Calculated properties

When Ba$_{2}$Pd$_{6}$SiAs (R-3m) is calculated with r2SCAN meta-GGA, the principal EFG component V$_{zz}$ at the Ba site is -5.24 ×10²¹ V/m², the EFG asymmetry parameter η at the Ba site is 0.00, the abs(C$_{Q}$) for Ba is 29.9 MHz, the highest nuclear quadrupole resonance frequency of barium is 15.0 MHz, the principal EFG component V$_{zz}$ at the Si site is -5.65 ×10²¹ V/m² and the EFG asymmetry parameter η at the Si site is 0.00.
We ran r²SCAN+rVV10 shifted to the HSE06 gap on CdICl (P2$_{1}$/m) and found that its long-wavelength index of refraction is 2.04, its high-frequency dielectric constant ε$_{∞}$ is 4.15, its refractive index at 589 nm is 2.11, its long-wavelength Δn is 0.040, its refractive-index anisotropy at 589 nm is 0.053 and its Abbe value is 20.
When MgRh2Al10 (Cmcm) is calculated with r2SCAN meta-GGA, the Drude plasma energy ħΩ_p is 2.99 eV, the r.m.s. Fermi speed is 5.32 ×10⁵ m/s, the product of electrical resistivity ρ and carrier mean free path λ is 31.3 ×10⁻¹⁶ Ω m², the smallest principal plasma frequency is 2.49 eV, the ω$_{p}$,max is 3.21 eV and the ρλ product along the best axis is 27.8 ×10⁻¹⁶ Ω m².
When Mg$_{3}$InGa$_{4}$ (Pmma) is calculated with r2SCAN meta-GGA, the reflectivity at 450 nm is 85 %, the reflectivity at 550 nm is 85 %, the reflectivity at 633 nm is 85 % and the reflectivity at 650 nm is 86 %.